formula	space group	case	method	remark	result
electron ionization of gaseous Fe(CO)₅ with neutral loss of Fe(CO)₄ to leave CO⁺ and 2 free electrons	-	-	PBE0-D3(BJ)//ωB97X-D3(BJ)	the double hybrid and the other functionals disagree; a ground state's spin is unsure	thermochemical threshold energy at 0 K 15.56 eV
SiMe3(OMe) adsorbed on amorphous SiO2 with 4.1 OH per nm²	-	molecular adsorption, coverage 0.69 nm⁻²	RPBE-D3//r²SCAN+rVV10	the same calculation in r2SCAN+rVV10 missed its lab check; one small patch, and a learned potential made the glass; the surface is metastable, as it has a lower form	adsorption energy (negative if bound) -1.01 eV
cleavage of bromine from surface-bound MoO₂Br, with MoO₂ and Br both staying adsorbed, on Mo₃Si(110) terminated by silicon	-	-	rev-vdW-DF2	this method puts whole depositions too far uphill	reaction energy (each species adsorbed separately) -0.12 eV
H_i near the a-SiO₂/a-InGaZnO₄ interface	-	d = 1.9 Å from interface 2 into a-InGaZnO₄, bonding: 1 O (q = +1), 1 Zn (q = -1), EF = VBM of a-InGaZnO₄, reference: molecular H₂	HSE	one site in one model; not checked against measurements	formation energy (charge +1) -3.08 eV; formation energy (charge -1) 3.64 eV
a free-standing (-201) film of 6 cation layers cut from θ (C2/m) Al2O3	-	indexed on a 11.8 × 2.9 × 5.6 Å cell, bare	r²SCAN+rVV10	not checked against measurements	effective coordination number in cation layer 1 (counted from the surface, mean of both faces) 4.5; effective coordination number in cation layer 2 (counted from the surface, mean of both faces) 4.7; effective coordination number in cation layer 3 (counted from the surface, mean of both faces) 4.9
SiO₂ layer on Si(001) (model no. 2)	-	Si dangling bond (backed by three Si, a centre of the Pb family) near the interface, at a depth of 1.1 Å in the Si from interface 1	HSE	one site in one model	net spin moment (charge state 0) 1 μB; length of the Si atom's shortest bond, to Si (charge state 0) 2.343 Å; intrinsic atomic orbital (IAO) charge of the Si atom (charge state 0) -0.10 e; largest Hirshfeld spin of one atom, on Si (charge state 0) 0.57 μB
2×1-reconstructed (100) face of germanium with each row consisting of identically oriented OH–Ge–Ge–H dimers	-	band of the rock of CH3 bonded to Si (mixed with the antisymmetric Si-C stretch of CH3 bonded to Si; the 3rd highest in wavenumber of 3 such; 3 modes per cell) at the reacting site after the step O-H* + SiMe3(NMe2) → O-SiMe3* + HNMe2, 1.3 nm² per periodic cell	r²SCAN+rVV10	the product may have lower forms	share of the named motion in the band 69 %
XeF2 adsorbed on Si0.5Ge0.5(100), with OH on each dimer's Si and H on its Ge, on alternate sides of the row	-	coverage 0.82 per nm², reacted: split into Xe (unbound), F (on Ge) and F (on Si), 2 Xe-F bonds opened	rev-vdW-DF2//r²SCAN+rVV10	not checked against measurements; one random arrangement of the alloy; other products may be lower	reactive adsorption energy from the gas (negative if exothermic) -5.94 eV
gaseous InCl(OMe)	-	name: chloro(methoxo)indium	binary-encounter-Bethe (BEB) theory on Hartree-Fock orbitals with an ωB97M-V threshold	not checked against measurements	electron-impact ionization rate coefficient (Maxwellian electrons, kT = 2 eV) 2.9e-16 m³/s; electron-impact ionization rate coefficient (Maxwellian electrons, kT = 3 eV) 2.3e-15 m³/s; electron-impact ionization rate coefficient (Maxwellian electrons, kT = 5 eV) 1.5e-14 m³/s; electron-impact ionization rate coefficient (Maxwellian electrons, kT = 10 eV) 7.6e-14 m³/s
gaseous As(NH2)⁺	-	doublet, cation of: amidoarsenic	ωB97X-D3(BJ)	-	harmonic wavenumber (mode 1 of 6 in ascending order) 742 cm-1; harmonic wavenumber (mode 2 of 6 in ascending order) 820 cm-1; harmonic wavenumber (mode 3 of 6 in ascending order) 888 cm-1; harmonic wavenumber (mode 4 of 6 in ascending order) 1585 cm-1; harmonic wavenumber (mode 5 of 6 in ascending order) 3488 cm-1; harmonic wavenumber (mode 6 of 6 in ascending order) 3587 cm-1
O at the Σ7(321)[1̄11] symmetric tilt GB in fcc Rh	-	solute in interstitial positions, 1.23 per nm² of boundary area	PBEsol + Landauer transport	the same calculation in r2SCAN missed its lab check on pure metals' clean boundaries; may not be converged	specific resistance added to the clean boundary's -0.030 fΩ m²; specific resistance 0.476 fΩ m²; mean electron reflection probability 52.2 %; Landauer conductance per area 1.096 ×10¹⁵ S/m²
gaseous AsH2(OiPr)⁺	-	doublet, cation of: isopropoxyarsine	ωB97X-D3(BJ)	the ion is at best metastable	Hirshfeld charge on the As atom 0.60 e; Hirshfeld charge on each lone H on the central As 0.08 e; Hirshfeld charge on the isopropoxo ligand 0.23 e; Hirshfeld spin population on the As atom 0.57; Hirshfeld spin population on each lone H on the central As 0.07; Hirshfeld spin population on the isopropoxo ligand 0.30
Mo	Im3̄m	Cl interstitial defect (Clᵢ), ground-state site, Cl source: HCl, by-product: H₂	PBEsol on rescaled r²SCAN geometries	not checked against measurements	solution energy (without zero-point energy) 6.72 eV; solution energy (with zero-point energy from r2SCAN) 6.75 eV
gaseous SnHI3	-	name: hydridotriiodotin	binary-encounter-Bethe (BEB) theory on Hartree-Fock orbitals with an ωB97M-V threshold	not checked against measurements	total electron-impact ionization cross section at 70 eV 18.8 Å²; total electron-impact ionization cross section at 100 eV 17.1 Å²; total electron-impact ionization cross section at 200 eV 12.3 Å²; total electron-impact ionization cross section at 500 eV 6.67 Å²; total electron-impact ionization cross section at 1000 eV 3.91 Å²
anatase TiO₂:Y,H (2 Y replacing Ti, 2 interstitial H, 8-formula-unit cell)	-	lowest in energy of the arrangements tried, cell shape and volume relaxed, space group P1, parent anatase cell axes with a ≤ b	DFT-LDA	not checked against measurements; the anatase cell is partly reconstructed; includes local shifts around the defects	mean polar displacement of Ti along a 0.013 Å; mean polar displacement of Ti along b 0.015 Å; mean polar displacement of Ti along c 0.052 Å; ionic polarization from formal charges 7.9 μC/cm²
gas-phase dissociation MeSO3H → CH2SO2OH + H	-	parent molecule: methanesulfonic acid	PBE0-D3(BJ)//ωB97X-D3(BJ)	not checked against measurements	bond dissociation energy at 0 K 4.30 eV